Simulation summary

When Ta3Ga2 (P4/mbm) (+1% biaxial strain in the (110) plane) is calculated with PBE, the strain component in the direction normal to (110) is -0.745 %.
We ran PBEsol on As1 Ga1 Mo1 (I4mm, no. 107) ((110)-plane biaxial strain: +0.8%) and found that its strain component in the direction normal to (110) is -0.297 %.